Calculated properties

LDA on r2SCAN+rVV10 geometries predicts that a free-standing HfO₂ slab (parent phase: monoclinic P21/c, orientation: (001), cation layers: 6) (2×1 cell, bare, doped with 1 Si for Hf per 53 Å² cell, dopants in the second cation layer) (remark: not checked against measurements) has a solution energy (taking up α-cristobalite and giving off monoclinic HfO2) of 1.044 eV per Si and a change on doping in the vacuum-level step (face near the dopants minus far face) of -0.20 eV.